{"compound": "MnPtI6", "space_group": "P-31m", "method": "r²SCAN+U+rVV10", "electron DOS effective mass [mₑ]": 6.7, "Nc at 300 K [per cm³]": 4.4e+20, "ΔE to next CB (same spin) [eV]": 0.00, "effective mass (holes) [mₑ]": 2.0, "hole density-of-states effective mass [mₑ]": 3.5, "valence band effective density of states Nv at 300 K [per cm³]": 1.7e+20}
{"compound": "IrZnIn", "space_group": "Pmmm", "method": "DFT-r2SCAN", "ħω_p [eV]": 6.76, "vF,rms [×10⁵ m/s]": 11.1, "ρ·λ [×10⁻¹⁶ Ω m²]": 12.1, "minimum plasma frequency [eV]": 5.61, "ħω_p (max) [eV]": 7.44, "best-axis ρλ [×10⁻¹⁶ Ω m²]": 10.7}
{"compound": "CaAg2CrF8", "space_group": "P2/m", "method": "r²SCAN+U", "total magnetic moment per atom [Bohr magnetons per atom]": 0.17}
{"compound": "La2CuAs3O", "space_group": "Pnma", "method": "DFT-r2SCAN", "La 5d contribution to N(EF) in states per eV per La atom": 0.052, "La 4f contribution to N(EF) in states per eV per La atom": 0.025, "Cu 3d contribution to N(EF) in states per eV per Cu atom": 0.085, "As 4s contribution to N(EF) in states per eV per As atom": 0.014, "As 4p contribution to N(EF) in states per eV per As atom": 0.14, "O 2p contribution to N(EF) in states per eV per O atom": 0.003}
{"compound": "RbBiIn2I6", "space_group": "R3", "method": "r²SCAN+rVV10", "shortest Bi–I bond length [Å]": 3.05, "shortest In–I bond length [Å]": 3.30, "shortest Rb–I bond length [Å]": 3.63}
{"compound": "LiMnTeO6", "space_group": "P312", "method": "DFT-r2SCAN", "principal EFG component Vzz at the Li site [×10²¹ V/m²]": 0.01, "principal EFG component Vzz at the Mn site [×10²¹ V/m²]": 1.79, "quadrupole asymmetry parameter for manganese": 0.02, "magnitude of e²qQ/h at the Mn site [MHz]": 14.3, "max. NQR freq. (Mn) [MHz]": 4.29, "principal EFG component Vzz at the Te site [×10²¹ V/m²]": 4.93}
{"compound": "Ca2Pt3Cu", "space_group": "R-3m", "method": "DFT-r2SCAN", "formation energy [eV per atom]": -0.89}
{"compound": "BaAu2BiSb", "space_group": "P4/nmm", "method": "r²SCAN+rVV10", "bare conduction-electron plasma energy Ep [eV]": 4.24, "minimum unscreened plasma energy over polarizations [eV]": 2.42, "lowest plasmon energy ħω_pl [eV]": 11.03, "absorptance averaged over the solar spectrum in the opaque limit [%]": 47, "luminous transmittance T_lum for a 10 nm thin film [%]": 26, "hyperbolic window width [eV]": 0.00}
{"compound": "Y2HfCo", "space_group": "Pnma", "method": "DFT-r2SCAN", "shortest Hf–Co bond length [Å]": 2.43, "shortest Y–Co bond length [Å]": 2.79}
{"compound": "MnPdAu2", "space_group": "P4/mmm", "method": "DFT-r2SCAN", "optical dielectric constant (real part, 633 nm)": -3.9, "imaginary dielectric function ε2(633 nm)": 18}
{"compound": "Li2CaPaSe4", "space_group": "I-4m2", "method": "DFT-r2SCAN", "formation energy [eV per atom]": -1.73}
{"compound": "Sc3Zn4Ga2", "space_group": "C2/m", "method": "DFT-r2SCAN", "shear modulus [GPa]": 66.1, "E-modulus [GPa]": 159, "Poisson's coefficient ν": 0.20, "crystal density [g/cm³]": 5.75, "bulk modulus under hydrostatic loading [GPa]": 87.5, "universal anisotropy index A^U": 0.26}
{"compound": "RaThP2", "space_group": "R-3m", "method": "r²SCAN+rVV10 shifted to the HSE06 gap", "calculated excess of the optical onset over the energy gap [eV]": 0.16, "direct-transition absorption onset at α = 10 × 10⁴ cm⁻¹ [eV]": 1.24, "linear absorption coefficient (direct transitions, 589 nm) [per μm]": 18, "η_max of an ideal 0.5 μm thick solar cell (direct transitions only) [%]": 24.3}
{"compound": "Na3MnBr6", "space_group": "C2/c", "method": "r²SCAN+U+rVV10", "energy above hull (E_hull) [meV/atom]": 63, "crystal density [g/cm³]": 3.54}
{"compound": "Pd6AgSn", "space_group": "P4/mmm", "method": "DFT-r2SCAN", "interband ε2 at 0.5 eV": 88, "interband ε2 at 0.75 eV": 48, "interband ε2 at 1 eV": 27, "interband ε2 at 1.25 eV": 22, "interband ε2 at 1.5 eV": 20, "interband ε2 at 2 eV": 18}
{"compound": "Gd3AlCrS7", "space_group": "P1", "method": "DFT-r2SCAN", "band gap pressure coefficient [meV/GPa]": -12.5, "calculated change in band gap per unit volumetric strain [eV]": 0.80, "calculated logarithmic volume derivative of the minimum direct bandgap [eV]": 0.47, "logarithmic volume derivative of the magnetic moment": 0.05, "bulk modulus under hydrostatic loading [GPa]": 64.4}